First-principles data

- tetragonal ordered Cd0.5Zn0.5Se (space group No. 115): DFT (r2SCAN) mean energy of the longitudinal polar phonons 27 meV, electronic permittivity behind the polarons 6.52, static permittivity behind the polarons 10.0